DFT results

| Formula | System | Method | Remark | Reaction energy from separated reactants to separated products [eV] |
|---|---|---|---|---|
| near-interface Ge dangling bond with two Si and one Ge back-bonds at SiO$_2$ on strain-relaxed Si$_{0.5}$Ge$_{0.5}$(001) | 0.9 Å into the Si0.5Ge0.5 from interface 1, total charge 0, reaction: Ge• + H2 → Ge-H + H | HISS | one path at one site in one model; the same calculation in HSE06 missed its lab check | 1.19 |
| undercoordinated Si atom with a dangling bond and bonds to one O and two Si near the dielectric-semiconductor interface in model 2 of the HfO$_2$/SiO$_2$/Si(001) stack | 0.5 Å into the Si from interface 1, the upper (001) face of Si against SiO2, total charge 0, reaction: Si• + HF → Si-F + H | RPBE | one path at one site in one model; not checked against measurements | -0.06 |
| three-coordinated Ge defect (2 × Ge, 1 × O neighbors) near the interface of Ge(001) with SiO$_2$ | 0.6 Å into the Ge from interface 1, total charge 0, reaction: Ge• + HF → Ge-F + H | r2SCAN+rVV10 | one path at one site in one model; not checked against measurements | 0.87 |
| SiO$_2$/Si(001) | Si dangling bond (backed by three Si, a centre of the Pb family) near the interface, 0.9 Å into the Si from interface 1, total charge 0, reaction: Si• + H2 → Si-H + H | HSE | one path at one site in one model; this method missed its lab check | 1.04 |
| C dangling-bond centre (C adatom, hollow site, three Si neighbours) near the SiO$_2$ interface of polar-face 4H-SiC, model 3 | 0.5 Å into the amorphous SiO2 from interface 1, the Si face, (0001), of 4H-SiC against SiO2, total charge 0, reaction: C• + H2 → C-H + H | RPBE | one path at one site in one model; the same calculation in HSE06 missed its lab check | 0.06 |
| three-coordinated Si defect (2 × Si, 1 × O neighbors) near the interface of Si(001) with HfO$_2$ | 0.6 Å into the Si from interface 2, the lower (001) face of Si against HfO2, total charge 0, reaction: Si• + HCl → Si-Cl + H | r²SCAN | one path at one site in one model; not checked against measurements | 0.38 |
| three-coordinated Si defect (2 × Si, 1 × O neighbors) near the interface of Si(001) with Al$_2$O$_3$ | 0.6 Å into the Si from interface 1, the upper (001) face of Si against Al2O3, total charge 0, reaction: Si• + H2 → Si-H + H | r²SCAN | one path at one site in one model; may include a change elsewhere in the stack; the same calculation in HSE06 missed its lab check | 1.24 |